DFT results

compound & space group & case & functional & remark & result \\
\hline
orthorhombic Nb$_{2}$ScLuSi$_{2}$ & Ima2, orthorhombic & - & HSE03 & doubtful: it includes the strain energy of another functional's geometry & total energy with respect to the P4mm-ordered phase -2.541 meV per atom \\
tetragonal PtBaK$_{2}$O$_{4}$ & I$\bar{4}$m2, tetragonal & +2% biaxial strain in the (001) plane, other dimensions held & DFT (PBEsol) & - & density of states N(E) averaged over approximately E$_{F}$ ± 0.2 eV 1.419 states/eV per atom; energy relative to the unstrained structure 7.799 meV per atom; half-trace of the in-plane stress tensor (compression negative) 3.585 GPa \\